Simulation summary

hexagonal Ba3IrN3 in P6_3/m, No. 176, 193Ir Mössbauer spectroscopy; r²SCAN; isomer shift against Ir metal (Ir) 2.17 mm/s
monoclinic BiIrCl6 in C2, No. 5, 193Ir Mössbauer spectroscopy; r²SCAN+rVV10; isomer shift against Ir metal (Ir) -2.01 mm/s
cubic MgIrCuSn in F-43m, No. 216, 193Ir Mössbauer spectroscopy; r²SCAN; isomer shift against Ir metal (Ir) -0.05 mm/s; quadrupole splitting (Ir) 0.00 mm/s
tetragonal LaIrPdGe2 in P4/nmm, No. 129, 193Ir Mössbauer spectroscopy; r²SCAN; isomer shift against Ir metal (Ir) 0.63 mm/s
rhombohedral IrPd2Sn4 in R-3m, No. 166, 193Ir Mössbauer spectroscopy; r²SCAN; isomer shift against Ir metal (Ir) -0.19 mm/s
orthorhombic IrAgB in Fdd2, No. 43, 193Ir Mössbauer spectroscopy; r²SCAN; isomer shift against Ir metal (Ir) 0.01 mm/s
MnIrPt6 in C2/m, 193Ir Mössbauer spectrum; r²SCAN; isomer shift against Ir metal (Ir) -0.75 mm/s
orthorhombic Sr2Ir2In in Immm, No. 71, 193Ir Mössbauer spectroscopy; r²SCAN; isomer shift against Ir metal (Ir) 1.34 mm/s
monoclinic BiIrTe in P2_1/c, No. 14, 193Ir Mössbauer spectroscopy; r²SCAN+rVV10; isomer shift against Ir metal (Ir) -0.63 mm/s
rhombohedral IrPdBi6 in R-3, No. 148, 193Ir Mössbauer spectroscopy; r²SCAN+rVV10; isomer shift against Ir metal (Ir) -0.33 mm/s
YIrSi2 in Cmcm, 193Ir Mössbauer spectrum; r²SCAN; isomer shift against Ir metal (Ir) 1.14 mm/s
IrV2Te6 in C2/m, 193Ir Mössbauer spectrum; r²SCAN; isomer shift against Ir metal (Ir) -0.84 mm/s